Simulation summary

ScTaC2 in R-3m
functional: r2SCAN
D_calc: 8.87 g/cc
signed distance to the hull of all other phases (positive above): -38 meV per atom
cohesive energy per atom: 7.63 eV per atom
density of states at the Fermi level: 0.12 per eV per atom